Calculated properties

## Na2B2Se7 (C2/c)
r²SCAN results
valence-band hole effective mass at an angle of 10° to c: 1.2 m₀
m*$_h$,b: 1.7 m₀
hole effective mass at 10° from the a* axis: 4.9 m₀

## Sc$_3$PtAl$_3$Sn$_2$ (P$\bar{6}$2m)
r²SCAN results
average Bader volume per Sc atom: 12.2 Å³
average Bader volume per Pt atom: 36.7 Å³
average Bader volume per Al atom: 10.6 Å³
average Bader volume per Sn atom: 35.5 Å³

## Pd$_7$Pt$_3$Cu$_2$ (P2/m)
r²SCAN results
average Bader volume per Pd atom: 14.7 Å³
average Bader volume per Pt atom: 17.0 Å³
average Bader volume per Cu atom: 11.3 Å³

## MgZr2Ni2 (P4/mbm)
r²SCAN results
shear modulus μ: 48.4 GPa
elastic modulus: 128 GPa
ν: 0.32
theoretical density: 6.30 g/cc
hydrostatic bulk modulus: 118 GPa
universal anisotropy index (5G_V/G$_R$ + K$_V$/K$_R$ − 6): 0.31

## AgAuZn (Imm2)
r²SCAN results
imaginary part of the interband dielectric function at 0.5 eV: 17
imaginary part of the interband dielectric function at 0.75 eV: 22
imaginary part of the interband dielectric function at 1 eV: 32
imaginary part of the interband dielectric function at 1.25 eV: 17
imaginary part of the interband dielectric function at 1.5 eV: 11
imaginary part of the interband dielectric function at 2 eV: 4.5

## LiCoRhF$_6$ (P4$_2$nm)
r2SCAN+U results
hole effective mass along [001]: 40 m₀

## PtV5Te12 (Cm)
r2SCAN+rVV10 results
heat of formation: -0.42 eV per atom

## AcZnIO$_6$ (P312)
r2SCAN + SOC results
spin-splitting energy ΔE (VB): 62 meV
spin-orbit-induced spin splitting in the conduction band: 0.00 meV

## Sc$_2$FeIr$_5$B$_2$ (P4/mbm)
r²SCAN results
V$_{zz}$(Sc): -0.97 ×10²¹ V/m²
η$_Q$(Sc): 0.22
magnitude of e²qQ/h at the Sc site: 5.18 MHz
maximum scandium nuclear quadrupole resonance (NQR) frequency: 1.10 MHz
V$_{zz}$(Fe): 2.74 ×10²¹ V/m²
η$_Q$(Fe): 0.00

## Sr$_2$IrIn$_3$ (P6$_3$/mmc)
r²SCAN results
D(E$_F$) with spin-orbit interaction: 0.44 per eV per atom

## Ca$_2$IrAu$_3$Ga$_4$ (P$\bar{4}$m2)
r²SCAN results
reflectivity (450 nm): 54 %
reflectivity (550 nm): 66 %
reflectivity (633 nm): 66 %
reflectivity (650 nm): 66 %

## Sr$_{12}$MgAg$_5$ (Immm)
r²SCAN results
density of electronic states at ε$_F$: 0.74 per eV per atom